## SrW2O6 (C2/m), (010) surface, 8.8 Å film
r2SCAN+rVV10 results
electron affinity: 4.2 eV

## (100) Mg$_{3}$S$_{2}$Se surface (Immm, #71), thickness t = 3.7 Å
HSE06 hybrid DFT results
surface energy: 0.6 J/m²

## (11$\bar{2}$0) Ag$_{3}$Cu$_{4}$ surface (R$\bar{3}$m, #166), thickness t = 6.8 Å
WC results
remark: doubtful: it includes the strain energy of another functional's geometry
surface energy: 1.5 J/m²

## Li$_{4}$Sn$_{2}$S$_{5}$O (Cm, #8)
GGA-PBEsol results
mean electron mass: 0.41 electron masses

## Ag7Al (Fm-3m), Sn substituting for Al, 1 in 4
r2SCAN+SOC results
remark: doubtful: it includes the strain energy of another functional's geometry
substitution energy: 0.2 eV

## (11$\bar{2}$0) TaNbInC surface (P$\bar{6}$m2, #187), thickness t = 4.7 Å
HSE06 hybrid DFT results
remark: doubtful: it includes the strain energy of another functional's geometry
surface energy: 2.3 J/m²

## La$_{3}$RuSn, thin film exposing the (010) face, thickness: approx. 7 Å, indexing: ordered cell
PBEsol+SOC results
density of states within about 0.2 eV of the Fermi level: 0.856 states/eV per atom

## TiNiGe (P4/nmm, #129)
DFT-LDA results
density of states within about 0.4 eV of the Fermi level: 0.552 states/eV per atom

## (010) Bi$_{2}$Te$_{2}$Se surface (P2$_{1}$/m, #11), thickness t = 8.7 Å
TM results
remark: doubtful: the cells may differ in a second way, such as a distortion that only some of them made, so their differences needn't come from the stated change
electron affinity: 4.6 eV

## MgLa$_{2}$Si$_{2}$ (P4/mbm, #127), La-site Ce, 1 of 12 replaced
GGA-PBEsol results
substitution energy: 0.4 eV

## (010) AgSnMnTe$_{3}$ surface (P2$_{1}$/m, #11), thickness t = 8.1 Å
HISS results
theoretical band gap: 0.0 eV

## Hf2FeIr2CuGa2 (P-4m2), neutral Ga-on-Cu antisite, 32-atom cell, from the pure elements
r2SCAN+rVV10 results
remark: doubtful: it includes the strain energy of another functional's geometry
defect formation energy: 0.3 eV

## tellurium(IV) oxide (Ima2, #46)
HSE06 hybrid DFT results
theoretical widest gap near the Fermi level: 3.693 eV
theoretical gap between filled and empty levels: 3.693 eV
experiment: TeO2 (amorphous): optical gap = 3.79 eV (UV optical absorption)

## PdAsS (P2$_{1}$3, #198)
HSE03 results
density of states within about 0.4 eV of the Fermi level: 0.379 states/eV per atom

## Sr$_{2}$MnCu$_{3}$As$_{4}$ (P$\bar{4}$m2, #115)
AM05 results
remark: not the ground state
density of states within about 0.4 eV of the Fermi level: 0.344 states/eV per atom
spin polarisation near the Fermi level: -12.37 %
largest spin moment on one atom: 3.809 μB